crystal & case & theory & shortest Mo-Ir distance from the solute [Å] & net Bader charge of the Mo solute [e] & Voronoi polyhedral volume of the Mo solute atom [Å^3] \\
\hline
Mo at the Σ3 symmetric tilt boundary with (112) boundary plane and [1-10] tilt axis in fcc Ir & most stable site, one solute atom per 0.72 nm² & r2SCAN meta-GGA & 2.65 & 1.21 & 14.0 \\